Ca7Mg2Sr2 in C2/m / DFT-r2SCAN / mean Bader charge (Sr): 1.02 e / mean Bader charge (Ca): 0.41 e / mean Bader charge (Mg): -2.45 e
C3H2F3N in P212121 / r²SCAN+rVV10 / energy above hull: 383 meV/atom / cohesive energy: 4.58 eV/atom / density: 1.76 g/cm³
Cl6LiMnNa in P312 / r²SCAN+U / effective density of valence states at 300 K: 6.1e+20 per cm³ / distance to the next valence band of its spin: 0.02 eV / distance to the valence top of the other spin: 0.06 eV
C4H8N2NiO6 in P21/c / r²SCAN+U+rVV10 / energy of formation: -0.78 eV per atom
Au2Ti4Zn5 in P2/m / DFT-r2SCAN / net moment: 0.00 μB per atom
Ba3CaPd in Pm-3m / DFT-r2SCAN / states at the Fermi level: 0.68 per eV per atom
(C2H6OS)(CHBr3) in Cc / r²SCAN+rVV10 / electron mass (at 2° from [10−1]): 2.0 m_e / electron mass (along b): 4.8 m_e / electron mass (at 18° from [101]): 7.0 m_e
Ba2Pt6InSi in C2/m / DFT-r2SCAN / elastic constant (C46): -9.9 GPa
C4H9NO in P21/c / r²SCAN+rVV10 / electron density of states mass: 3.9 m_e / effective density of conduction states at 300 K: 1.9e+20 per cm³ / distance to the next conduction band: 0.11 eV / hole mass: 26 m_e / hole density of states mass: 19 m_e / effective density of valence states at 300 K: 2.1e+21 per cm³
K2O4TmY in P2/m / DFT-r2SCAN / nearest neighbours (Tm–O): 2.26 Å / nearest neighbours (Y–O): 2.29 Å / nearest neighbours (K–O): 2.76 Å
C6H3Li2N3O7 in P21 / r²SCAN+SOC / valence spin splitting: 0.00 meV / conduction spin splitting: 0.00 meV
V4O9 in C2/m / r²SCAN+U / effective density of valence states at 300 K: 2.8e+20 per cm³ / distance to the next valence band of its spin: 0.00 eV / distance to the valence top of the other spin: 1.85 eV
Ir2Al8Ge in C2/m / DFT-r2SCAN / states at the Fermi level: 0.24 per eV per atom
CoIn8Mg2 in P4/mmm / DFT-r2SCAN / mean Bader basin volume (Mg): 8.2 Å³ / mean Bader basin volume (Co): 15.8 Å³ / mean Bader basin volume (In): 27.2 Å³
Mn6O24P7 in P21/m / r²SCAN+U / energy of formation: -2.43 eV per atom
CuHfMgRh in F-43m / DFT-r2SCAN / mean Bader basin volume (Mg): 5.4 Å³ / mean Bader basin volume (Hf): 14.1 Å³ / mean Bader basin volume (Rh): 25.8 Å³ / mean Bader basin volume (Cu): 18.5 Å³
Au9Ga2Sr3 in Immm / DFT-r2SCAN / electrons per atom (filled shells, Au 5d): 9.8 / band centre from the Fermi level (filled shells, Au 5d): -4.50 eV / electrons per atom (filled shells, Ga 4s): 1.6 / band centre from the Fermi level (filled shells, Ga 4s): -6.21 eV / electrons per atom (filled shells, Ga 4p): 2.5 / band centre from the Fermi level (filled shells, Ga 4p): -3.52 eV
GeIr2Y6 in Immm / DFT-r2SCAN / interband ε2 (0.5 eV): 62 / interband ε2 (0.75 eV): 41 / interband ε2 (1 eV): 30 / interband ε2 (1.25 eV): 27 / interband ε2 (1.5 eV): 24 / interband ε2 (2 eV): 19
IrNi6Pt in P4/mmm / DFT-r2SCAN / mean spins with what they induce (Ir): 0.80 μB / mean spins with what they induce (Pt): 0.27 μB
Na2Li2NiTeO6 in C2 / r²SCAN+U / hole mass (along b): 9.4 m_e / hole mass (at 11° from [101]): 18 m_e / hole mass (at 12° from [10−1]): 24 m_e
AlHfIrMg in F-43m / DFT-r2SCAN / volume: 16.3 Å³ per atom
CdGa2LiPt2 in P-3m1 / DFT-r2SCAN / interband ε2 (0.5 eV): 62 / interband ε2 (0.75 eV): 35 / interband ε2 (1 eV): 27 / interband ε2 (1.25 eV): 26 / interband ε2 (1.5 eV): 24 / interband ε2 (2 eV): 12
Cl6KNpTl in P-31c / r²SCAN+rVV10 / magnetisation: 0.12 T
F4KMo in P-1 / r²SCAN+U / energy of formation: -2.91 eV per atom